Simulation summary

Q: What does PBEsol give for Cl diffusion along the coincidence interface of W(001) with TiN(001) (matched at 8:9 surface cells, rotated by 45°, TiN strained by -0.2% and -0.2%) (remark: the same calculation in r2SCAN missed its lab check; an idealized interface)?
A: The migration energy of the substitutional chlorine–tungsten vacancy complex along [010] is 3.07 eV, the migration energy of the substitutional chlorine–tungsten vacancy complex along [-100] is 3.07 eV and the barrier to chlorine migration by an interstitial or interstitialcy mechanism along [010] is 2.77 eV.